We ran r2SCAN on Ba<sub>3</sub>ScBi<sub>2</sub>O<sub>9</sub> (P-3m1, no. 164) and found that its average DOS within approximately ±0.4 eV of the Fermi level is 0.099 states/eV per atom.
We ran PET-OMat-S+D3(BJ) (machine-learned potential) on CaCu<sub>2</sub>SiSe<sub>4</sub> (I222, no. 23) and found that its Debye temperature Θ<sub>D</sub> from the average sound velocity is 243.6 K.
When the Co<sub>2</sub>NiAgAl<sub>4</sub>(100) surface (Cmmm, no. 65) (15.1 Å film) is calculated with HSE06 (remark: doubtful: it includes the strain energy of another functional's geometry), the γ<sub>surf</sub> is 1.80 J m⁻².
When the CoNiAs(010) surface (Pnma, no. 62) (3.5 Å film) is calculated with MACE-MPA-0 (machine-learned potential), the γ<sub>surf</sub> is 1.35 J m⁻².